Calculated properties

freestanding (111)-oriented nonpolar Pbcn HfO<sub>2</sub> thin film with a thickness of 5 cation layers, indexed on a 4.9 × 5.7 × 5.2 Å cell, at -3% biaxial strain, bare by r2SCAN on r2SCAN+rVV10 geometries (remark: not checked against measurements) -> bulk energy change from the unstrained monoclinic (P21/c) phase to the parent crystal at the slab's strain 171.9 meV per cation
free-standing (100) slab of tetragonal (P42/nmc) ZrO<sub>2</sub> with 8 cation layers, indexed on a 3.6 × 3.6 × 5.2 Å cell, at +1.5% biaxial strain, bare by PBEsol on r2SCAN+rVV10 geometries (remark: not checked against measurements) -> bulk energy change from the unstrained monoclinic (P21/c) phase to the parent crystal at the slab's strain 98.0 meV per cation